First-principles data

With derived from AMSET without the carriers' screening of phonons (r2SCAN's bands fitted to HSE06's, with spin-orbit coupling), and from the phonons' Boltzmann equation (r2SCAN+rVV10), we obtain for CdSb₂ in I4₁22, no. 98 (temperature: 300) a p-type zT_max at 300 K using the computed κ_lat of 0.39. With r2SCAN+U, we obtain for Pb2MoO4 in Pc an enthalpy of formation of -1.6 eV per atom. With r²SCAN, we obtain for PrAu₂Al₃ in P6/mmm, no. 191 (remark: 4f levels left out) a calculated energy band gap of 0.0 eV. Calculations on RbAl₃GeSb₂ in Ama2, no. 40 with HSE yield a calculated energy band gap of 0.3 eV. Calculations on Hf4TiAl3C7 in P3m1 with r²SCAN yield a product of bulk resistivity and electron mean free path of 44.1 10⁻¹⁶ Ω m², a best-axis ρλ product of 29.8 10⁻¹⁶ Ω m² and a net transport spin polarization along the majority-spin direction of 0.00 %. With Boltzmann equation in r2SCAN, we obtain for CsSnBi in Pnma, no. 62 (temperature: 300) an average κL (r2SCAN, 300 K) of 0.14 W/(m·K), a minimum over directions of the lattice thermal conductivity κl at 300 K from r2SCAN Boltzmann transport of 0.12 W/(m·K), a ratio of κL in the most conductive direction to that in the least conductive at 300 K (Boltzmann transport, r²SCAN) of 1.31, a mean relative spectral width of the phonon modes at 300 K from Boltzmann transport theory at the r²SCAN level of 7.73 % and an off-diagonal share of the lattice thermal conductivity at 300 K from r2SCAN Boltzmann transport of 34.38 %. Calculations on InNb₃S₆ in P-62m, no. 189 with r²SCAN yield a bulk modulus B of 54 GPa. Calculations on FeGa2Al in P-421m (temperature: 300) with Boltzmann equation in PET-MAD, on a structure that the potential relaxed and DFT didn't yield a MLIP-BTE ⟨κ_lat⟩ at 300 K of 4.42 W/(m·K), a highest principal lattice thermal conductivity at 300 K from the Peierls–Boltzmann equation with a machine-learned force field of 4.71 W/(m·K), a lowest principal lattice thermal conductivity (LTC) at 300 K from a phonon BTE calculation with a machine learning potential (MLP) of 3.85 W/(m·K), a ratio of κL along the most conductive direction to that along the least conductive at 300 K (Boltzmann transport, ML interatomic potential) of 1.22, a direction-averaged LTC in the isotopically pure limit at 300 K (MLP-based phonon BTE) of 4.45 W/(m·K) and a MLIP-BTE average phonon linewidth normalized by frequency at 300 K of 1.34 %. Calculations on SnSb₂Te₄ in R-3m, no. 166 with r2SCAN+rVV10 yield an enthalpy of formation of -0.2 eV per atom. With DD-RSH-CAM with spin-orbit coupling, we obtain for InNbO₃ in R3m, no. 160 a calculated excess of the smallest direct bandgap over the fundamental bandgap at the DD-RSH-CAM level of 0.25 eV. Calculations on TbB2C2 in P4/mbm with r²SCAN yield a minimum over directions of the r2SCAN phonon-limited resistivity ρ at 300 K of 16.31 μΩ·cm, a ρ_max/ρ_min over crystal directions in r2SCAN of 1.03, a ρph(77 K) from Ziman's formula with r2SCAN of 1.36 μΩ·cm, a temperature coefficient of resistivity (TCR) due to electron-phonon scattering at 300 K of 0.476 % per K, an electron transport lifetime τtr at 300 K (Drude model, r2SCAN) of 10.6 fs and a r2SCAN plasma frequency of 5.29 eV. Calculations on HfSnO₄ in Pmmm, no. 47 with r²SCAN yield a largest principal value of the r2SCAN BTE lattice thermal conductivity tensor at 300 K of 36.31 W/(m·K).